With HSE06 on r²SCAN geometries, we obtain for a Ga atom (bonded to 5 O; 3.39 Å from the defect) at an O vacancy holding two H (charge 0; as two H on metals; the missing O was bonded to 1 In, 1 Ga and 1 Zn; nearest metals Ga at 1.9 Å, Zn at 2.3 Å, In at 2.5 Å, Ga at 2.8 Å and Ga at 3.1 Å) in InGaZnO$_4$ (amorphous) (remark: such values missed their lab check; a learned potential made the glass; includes a lasting rearrangement of the glass) a quadrupole coupling C_Q of ⁷¹Ga of -18.9 MHz.